Simulation summary

aqueous [Sn(H3SiO4)2(H2O)2], seesaw, singlet, ligand bound by 2 O, protonated at O ×6; ligand, in any protonation state: silicate
functional: ωB97M-V/SMD//B3LYP-D4 with no outer waters
net atomic charge of tin from intrinsic atomic orbitals: 1.13 e
mean q_IAO per H3SiO4 ligand: -0.72 e
average IAO charge per water ligand: 0.15 e
most positive H atomic charge (IAO): 0.430 e